HSE06+BSE predicts that Ca3 O6 W1 (C2/m) (+3% uniaxial deformation along [100], cell otherwise fixed) has a binding energy E_b of the lowest-energy direct exciton of 1.179 eV, an E_opt (first bright exciton) of 3.938 eV and a n_BSE(589 nm) of 2.173.
HSE06+BSE gives Hf1 Mg1 O5 Si1 (Cc) (under 4 GPa pressure) a binding energy E_b of the lowest-energy direct exciton of 0.851 eV, an E_opt (first bright exciton) of 5.479 eV and a n_BSE(589 nm) of 1.894.
HSE06+BSE gives K1 O2 Sc1 (R3m) a binding energy E_b of the lowest-energy direct exciton of 1.191 eV, an E_opt (first bright exciton) of 5.040 eV and a n_BSE(589 nm) of 1.978.
HSE06+BSE predicts that LuInB2O6 (R-3) (on the lattice of LuGaB2O6) (remark: doubtful) has a binding energy E_b of the lowest-energy direct exciton of 1.587 eV, an E_opt (first bright exciton) of 5.640 eV and a n_BSE(589 nm) of 1.907.